## O vacancy with added 2 H near the interface of SiO2 on Si0.75Ge0.25(110) strained to Si, 0.3 Å into the a-SiO₂ from interface 1
HSE06 results
remark: one site in one model; one charge is only metastable; the passivant doesn't stay bonded at the defect; this method missed its lab check
trap energy E_T − E_V for the +2/0 transition, with respect to the Si₀.₇₅Ge₀.₂₅ valence band: -1.20 eV
trap energy E_T − E_V for the +1/0 transition, with respect to the Si₀.₇₅Ge₀.₂₅ valence band: -2.87 eV